Computed values

* tetragonal In₅Y₄Ba(110) surface (space group P4/mmm), 5.3 Å thin film: HSE (remark: doubtful) DOS near E_F (about ±0.2 eV) 0.508 states/eV per atom
* Au4Ag3Sn2 (space group C2/m), (110) surface, 7.7 Å film: HSE DOS near E_F (about ±0.2 eV) 0.259 states/eV per atom
* orthorhombic Zn₂MoHf₂(100) surface (space group Cmmm), 5.4 Å thin film: r²SCAN DOS near E_F (about ±0.2 eV) 0.915 states/eV per atom
* tetragonal In₂ZnZr₃(110) surface (space group P4/mmm), 6.5 Å thin film: r²SCAN DOS near E_F (about ±0.2 eV) 1.011 states/eV per atom
* orthorhombic AuPdMg₃ (space group Cmcm): GGA-PBEsol DOS near E_F (about ±0.2 eV) 0.293 states/eV per atom
* Y3ZnAl2 (space group P-3m1), (10-10) surface, 4.4 Å film: rSCAN DOS near E_F (about ±0.2 eV) 0.805 states/eV per atom
* Hf5In3 (space group P4/mmm), (110) surface, 4.3 Å film: GGA-PBEsol (remark: doubtful) DOS near E_F (about ±0.2 eV) 1.272 states/eV per atom
* tetragonal AuNiPt₄(110) surface (space group P4/mmm), 7.8 Å thin film: r2SCAN+rVV10 DOS near E_F (about ±0.2 eV) 0.983 states/eV per atom, spin polarisation in the vicinity of the Fermi level -29.59 %, highest spin magnetic moment among all atomic sites 1.158 μ_B